Compound; Space group; Case; Method; Remark; Result
Mg2CaAs2; P-3m1; -; DFT-r2SCAN; -; "u_rms of Ca along c at 298 K 0.097 Å; rms vibrational amplitude of calcium in a direction perpendicular to c at 298 K 0.100 Å; u_rms of Mg along c at 298 K 0.097 Å; rms vibrational amplitude of magnesium in a direction perpendicular to c at 298 K 0.095 Å; u_rms of As along c at 298 K 0.087 Å; rms vibrational amplitude of arsenic in a direction perpendicular to c at 298 K 0.084 Å"
NiPdF6; R-3; -; r2SCAN+U; -; "avg. on-site spring constant k of Ni 220 N/m; avg. on-site spring constant k of Pd 742 N/m; avg. on-site spring constant k of F 157 N/m"
Mo3Se4; R-3; at 600 K; DFT-r2SCAN; -; "median free path of the heat carriers 27 nm; median heat-carrier speed 2.3 km s⁻¹; thermal-conductivity-weighted median phonon lifetime 12 ps"
RhTb7Br12; R-3; -; r2SCAN+rVV10; "has imaginary modes; may be too low, without LO-TO splitting"; highest lattice vibrational frequency 227 cm⁻¹
CrTeS; F-43m; absolute temperature 600 K; DFT-r2SCAN; -; "phonon frequency below which 50% of the heat is carried 27 cm⁻¹; phonon frequency below which 90% of the heat is carried 80 cm⁻¹"
Ag2ZrP2O8; P-3; -; DFT-r2SCAN; "has imaginary modes; without LO-TO splitting"; highest phonon wavenumber at q = 0 (without LO–TO splitting) 1208 cm⁻¹
K2TP; P21/c; free holes; r2SCAN + SOC; The holes are so heavy that they may hop rather than move in bands, which the calculation assumes; "S (900 K, doping 1e+18 cm⁻³) 836 μV K⁻¹; S (900 K, doping 1e+19 cm⁻³) 638 μV K⁻¹; S (900 K, doping 1e+20 cm⁻³) 440 μV K⁻¹; S (900 K, doping 1e+21 cm⁻³) 243 μV K⁻¹"
antiperovskite AlSm3C; -; n-type carriers; r2SCAN + SOC; The undoped crystal's own electrons and holes change the coefficient by 10 μV/K or more up to 10²¹ per cm³ at 300 K, up to 10²¹ at 600 K and up to 10²¹ at 900 K, and the second set's often at heavier doping and lower temperature too. Those values, of which some even have their sign reversed, hang on the overlap, and on giving electrons and holes the same relaxation time. r2SCAN can close a real gap; "highest power factor normalised by the relaxation time at room temperature 10 ×10¹⁰ W/(m K² s); highest power factor normalised by the relaxation time at 600 K 17 ×10¹⁰ W/(m K² s); highest power factor normalised by the relaxation time at 900 K 13 ×10¹⁰ W/(m K² s)"